{"compound": "sphalerite-type GaN with Li and Ti occupying 4.17% and 8.33% of the cation sublattice, respectively", "system": "fully relaxed, single Ga42Ti4Li2N48 SQS", "method": "DFT (r2SCAN)", "remark": "not checked against measurements", "lattice constant a [Å]": 4.511}
{"compound": "titanium disilicide", "space_group": "Fddd", "system": "randomly distributed substitutional Mg on Ti sites, Ti-site fraction 36%, overall site fraction 11.9/100, no phonons, direction-averaged", "method": "PBEsol + Kubo-Greenwood", "residual resistivity [μΩ cm]": 107, "residual resistivity per defect concentration [μΩ cm per % of sites]": 9.0}
{"compound": "single Ru adatom on Ta(110) with Pb in a quarter of its top layer", "method": "transition-state theory on PBEsol with r²SCAN+rVV10's prefactor", "remark": "not checked against measurements; probably depends on the cell's size; the added element's arrangement is assumed", "rate per path of hopping in the easiest direction (25 °C) [s⁻¹]": 1.8e-16, "rate per path of hopping in the easiest direction (100 °C) [s⁻¹]": 8.1e-11, "rate per path of hopping in the easiest direction (250 °C) [s⁻¹]": 0.00023, "rate per path of hopping in the easiest direction (400 °C) [s⁻¹]": 0.86}
{"compound": "the gas-phase insertion SiCl(CH3)3 + SiF2 → CH3Si(CH3)2SiClF2", "method": "transition-state theory with Eckart tunneling on PW6B95-D3(BJ)//ωB97X-D3(BJ)", "remark": "the same calculation in ωB97M-V missed its lab check on rates; may be far slower at low pressure", "log10 of the rate constant in cm³ molecule⁻¹ s⁻¹ (100 °C, high-pressure limit)": -23.4, "log10 of the rate constant in cm³ molecule⁻¹ s⁻¹ (200 °C, high-pressure limit)": -21.6, "log10 of the rate constant in cm³ molecule⁻¹ s⁻¹ (300 °C, high-pressure limit)": -20.4, "log10 of the rate constant in cm³ molecule⁻¹ s⁻¹ (400 °C, high-pressure limit)": -19.5}